DFT results

DFT-PBEsol gives Cu2HgSnSeTe3 in Cm an E_f of -0.2 eV/atom.
DFT-PBEsol predicts that CoWGe in Pnma, no. 62 has an E_f of -0.1 eV/atom.
r2SCAN+D3(BJ) predicts that AsFBr2 in Cm has an E_f of -1.2 eV/atom.
WC gives WScMg2O6 in R3, no. 146 (ordered R3 structure with 12% unlike-atom pairs) (remark: doubtful: it includes the strain energy of another functional's geometry) an E_f of -2.6 eV/atom.
r2SCAN+rVV10 predicts that SrCaS2O8 in R-3 (remark: doubtful: it includes the strain energy of another functional's geometry) has an E_f of -2.5 eV/atom.
r2SCAN+D3(BJ)-ATM predicts that Cd2Mg2TeSe3 in Cm, no. 8 (remark: doubtful: it includes the strain energy of another functional's geometry) has an E_f of -1.0 eV/atom.
DFT (r2SCAN) predicts that In2Cu2AgNi3 in R3m, no. 160 has an E_f of 0.0 eV/atom.
DFT-PBEsol gives CdBaCs2As2 in C2, no. 5 an E_f of -0.6 eV/atom.